{"compound": "single Pd atom adsorbed on clean NiAl(110)", "method": "transition-state theory on RPBE with r²SCAN+rVV10's prefactor", "remark": "the same calculation in r2SCAN+rVV10 missed its lab check on barriers", "k_hop per path along the easiest direction (T = 25 °C) [s⁻¹]": 2e+07, "k_hop per path along the easiest direction (T = 100 °C) [s⁻¹]": 2e+08, "k_hop per path along the easiest direction (T = 250 °C) [s⁻¹]": 2.9e+09, "k_hop per path along the easiest direction (T = 400 °C) [s⁻¹]": 1.3e+10}
{"compound": "Al diffusion along the Σ13 (510)[001] symmetric tilt grain boundary in fcc Cu", "method": "DFT (PBEsol)", "remark": "the same calculation in r2SCAN missed its lab check", "energy of substitutional Al relative to the lowest-energy Al configuration there [eV]": 0.00, "energy of the Al_Cu–V_Cu pair relative to the most stable Al state there [eV]": 0.33, "relative stability of the Al interstitial/interstitialcy (energy above the lowest-energy Al state there) [eV]": 0.24}
{"compound": "dangling bond of Ge3≡Ge• type near the Ge(001)/HfO2 interface", "system": "0.6 Å into the Ge from interface 1, the upper (001) face of Ge against HfO2, total charge 0, reaction: Ge-H → H in one of that atom's back bonds", "method": "r2SCAN meta-GGA", "remark": "one path at one site in one model; the bonds that change differ from those named; not checked against measurements", "energy of the transition state relative to the neutral passivated site alone [eV]": 0.42, "energy of the final state relative to the neutral passivated site alone [eV]": 0.29}
{"compound": "(0001)-oriented β-Si3N4 with 6.0 NH2 and 6.0 NH surface species per nm²", "system": "band of the rock of CH3 bonded to N (mixed with the antisymmetric deformation of CH3 bonded to N; the highest in wavenumber of 3 such; one mode per cell) at the reacting site after the step N-Hf(NH2)(NMe2)2* + NH3 → N-Hf(NH2)2(NMe2)* + HNMe2 (earlier: Hf(NMe2)4 binds at N-H and loses NMe2 as HNMe2, then NH3 replaces the grafted group's NMe2 with NH2, releasing HNMe2), simulation cell of 1.5 nm²", "method": "DFT (PBEsol)", "remark": "such values missed their lab check in r2SCAN+rVV10; another conformer than in r2SCAN+rVV10; the product may have lower forms", "harmonic wavenumber [cm^-1]": 1222}
{"compound": "H/Si(110) surface, H-covered everywhere but the reaction site", "system": "reaction Si2H6(g) → Si2H5* + H* (dissociative adsorption) at two top atoms that face each other across a trough (bare Si and bare Si), surface supercell of 1.25 nm²", "method": "HSE06-D3(BJ)//r²SCAN+rVV10", "remark": "not checked against measurements", "adsorption energy prior to reaction, negative for binding [eV]": -0.42, "E_rxn (product vs. separated reactants) [eV]": -2.67}
{"compound": "HfZrO4", "space_group": "Pc", "system": "C on O's site next to W on Hf's site, polar orthorhombic phase, Hf and Zr in alternate (001) planes, charge 0, at a 3-fold site of O, C1 symmetry, atom: the defect's C, with 1 W, 1 Hf, 1 Zr and 4 O as neighbours", "method": "r2SCAN meta-GGA", "highest local vibrational mode (LVM) frequency with only this atom allowed to move [cm^-1]": 1043, "second-highest vibrational wavenumber from the single-atom partial Hessian (all other atoms frozen) [cm^-1]": 513, "single-atom vibrational frequency in the softest direction with all other atoms frozen [cm^-1]": 398}
{"compound": "atomic hydrogen adsorbed on the Si-terminated (112) surface of tetragonal WSi2 with 9.6 preadsorbed silicon atoms per nm²", "system": "A = 1.24 nm²", "method": "rev-vdW-DF2", "remark": "this method missed its lab check on clean surfaces; the surface itself rearranges", "formation energy with H2(g) as the reference state [eV]": -0.42, "E_ads − E_ads(clean surface), positive if weaker [eV]": 0.16}
{"compound": "the reactant complex of the gas-phase oxidative addition Cu(acac) + SiH2Cl2 → CuH(SiHCl2)(acac)", "system": "singlet; acac: acetylacetonate", "method": "ωB97M-V//ωB97X-D3(BJ)", "remark": "not checked against measurements", "relative enthalpy ΔH at 298 K (isolated reactants taken as zero) [kJ/mol]": -67.1}